{"compound": "Cl atom loss from gaseous TaF3Cl to form TaF3", "method": "PBE0-D3(BJ)//ωB97X-D3(BJ)", "remark": "not checked against measurements", "BDE at 0 K [eV]": 4.24}
{"compound": "gas-phase dissociation SiEtCl3 → SiEtCl2 + Cl", "method": "CCSD(T)//ωB97X-D3(BJ)", "remark": "not checked against measurements", "BDE at 0 K [eV]": 4.80}
{"compound": "the gas-phase dissociation tBu-amd → CH3CNC(CH3)3 + NtBu", "system": "parent molecule: the neutral radical of the N,N'-di-tert-butylacetamidinato ligand", "method": "ωB97M-V//ωB97X-D3(BJ)", "remark": "not checked against measurements", "BDE at 0 K [eV]": 3.15}
{"compound": "the gas-phase dissociation CF3CO → CF3 + CO", "system": "parent molecule: trifluoroacetyl radical", "method": "ωB97M-V//ωB97X-D3(BJ)", "remark": "not checked against measurements", "BDE at 0 K [eV]": 0.27}
{"compound": "the gas-phase dissociation SiCl2(NMe2)2 → SiCl2(NMe2) + NMe2", "method": "B2GP-PLYP-D3(BJ)//ωB97X-D3(BJ)", "remark": "not checked against measurements", "BDE at 0 K [eV]": 4.17}
{"compound": "Cl atom loss from gaseous SO2Cl2 to form SO2Cl", "method": "PBE0-D3(BJ)//ωB97X-D3(BJ)", "remark": "not checked against measurements", "BDE at 0 K [eV]": 2.55}
{"compound": "Cl atom loss from gaseous TaCl2(OH) to form TaCl(OH)", "method": "CCSD(T)//ωB97X-D3(BJ)", "remark": "not checked against measurements; a ground state's spin is unsure", "BDE at 0 K [eV]": 4.88}
{"compound": "H atom loss from gaseous HNC to form CN", "system": "parent molecule: hydrogen isocyanide", "method": "r2SCAN-D4//ωB97X-D3(BJ)", "remark": "not checked against measurements", "BDE at 0 K [eV]": 4.69}
{"compound": "gas-phase dissociation borazine → H5B3N3 (SMILES [B]1NBNBN1) + H", "method": "ωB97M-V//ωB97X-D3(BJ)", "remark": "not checked against measurements", "BDE at 0 K [eV]": 4.66}
{"compound": "gas-phase dissociation SiH3(OMe) → SiH3 + OCH3", "method": "CCSD(T)//ωB97X-D3(BJ)", "remark": "not checked against measurements", "BDE at 0 K [eV]": 4.73}
{"compound": "dissociation of gaseous AgCl(NH3) into AgCl and NH3", "method": "B2GP-PLYP-D3(BJ)//ωB97X-D3(BJ)", "remark": "not checked against measurements", "BDE at 0 K [eV]": 1.30}
{"compound": "gas-phase dissociation SrCp → Sr + Cp", "method": "ωB97M-V//ωB97X-D3(BJ)", "remark": "not checked against measurements", "BDE at 0 K [eV]": 2.87}